First-principles data

| Formula | Space group | Case | Theory | Lowest ω_opt(Γ) (< 0 if imaginary) [cm⁻¹] |
|---|---|---|---|---|
| CdMgTe2 | No. 156 | under biaxial strain of +1.6% in the (0001) plane | DFT-PBEsol | 31.05 |